Compound; Symmetry; System; Method; Remark; Result
rhombohedral Sc3SbSe2Te4; No. 160; -; r²SCAN+D3(BJ); -; "density 5.353 g/cm³; mean distance to the nearest neighbour 2.812 Å; lattice constant a 4.077 Å; lattice constant c 59.79 Å; mean distance from the Sc site to its 6 nearest neighbours 2.869 Å"
Au2AgAl; P4/mmm; -; MS1; -; formation energy -0.35 eV/atom
tetragonal Sr5Mg; No. 123; -; HSE06; -; calculated band gap 0.00 eV
tetragonal InGa2AlAs4; No. 82; -; optB88-vdW; doubtful: it includes the strain energy of another functional's geometry; formation energy -0.35 eV/atom
tetragonal TaNb2Mo5; No. 139; (001)-plane biaxial strain: -1%; r2SCAN; without LO-TO splitting; highest zone-center phonon 263 cm-1
cubic Sc2GaAl; No. 225; -; r2SCAN; -; density of states within about 0.2 eV of the Fermi level 0.412 states/eV per atom
SrPtGa; P-6m2; -; r2SCAN; -; "resistivity times mean free path, ρλ (in the basal plane) 10.62 10⁻¹⁶ Ω m²; resistivity times mean free path, ρλ (along c) 19.19 10⁻¹⁶ Ω m²"
rhombohedral Sn4SSeTe2; No. 160; (11-20)-plane biaxial strain: +3.6%; revPBE0; doubtful: the cells may differ in a second way, such as a distortion that only some of them made, so their differences needn't come from the stated change; "calculated smallest direct gap 1.254 eV; energy relative to the unstrained cell 11.48 meV/atom"